{"compound": "α-aluminum oxide", "space_group": "No. 167", "system": "calcium at the aluminum position, spin magnetic moments of 2 and 1 μB in charge states +1 and 0, respectively", "method": "r2SCAN + one-dimensional multiphonon theory with HSE06 coupling", "remark": "from an extrapolated curve; such values missed their lab check badly, and real capture can be far faster", "hole-capture cross section of the 0 charge state at 300 K, direct multiphonon process [cm²]": 4.7e-16}
{"compound": "the reaction CCN* → CN* + C* on Al-terminated γ-TiAl(110)", "method": "r2SCAN+rVV10//rev-vdW-DF2", "remark": "the same calculation in rev-vdW-DF2 missed its lab check; the slab's lower magnetic state isn't used", "activation energy (E_a) relative to the adsorbed reactant state [eV]": 1.20}
{"compound": "In-Ga-Zn oxide (amorphous, 2:1:1 metal atomic ratio)", "system": "O atom (bonded to 2 In and 1 Zn; 2.97 Å from the defect) at interstitial H (charge -1; as a hydroxyl; nearest metals Zn at 2.4 Å, Zn at 2.5 Å, In at 2.6 Å, In at 2.8 Å and In at 3.0 Å)", "method": "HSE06 on r2SCAN geometries", "remark": "such values missed their lab check; a learned potential made the glass; metals trap two of the electrons, and in HSE06 such forms are almost never as stable as charge +1", "electric quadrupole coupling constant C_Q of the O-17 nucleus [MHz]": 5.21}
{"compound": "a free-standing (110) film of 10 cation layers cut from rock salt (Fm-3m) MgO", "system": "2×2 cell, with 2 × (O replaced by 2 F) on each face per 50 Å² cell", "method": "r2SCAN+rVV10", "remark": "not checked against measurements", "average metal–fluorine bond distance for surface F bonded to 2 cations [Å]": 1.88, "Bader partial charge averaged over surface fluorine atoms bridging 2 cations [e]": -0.86, "average metal–fluorine bond distance for surface F bonded to 4 cations [Å]": 2.14, "Bader partial charge averaged over surface fluorine atoms bridging 4 cations [e]": -0.90, "average metal–oxygen bond distance for surface O bonded to 4 cations [Å]": 1.95, "Bader partial charge averaged over surface oxygen atoms bridging 4 cations [e]": -1.61}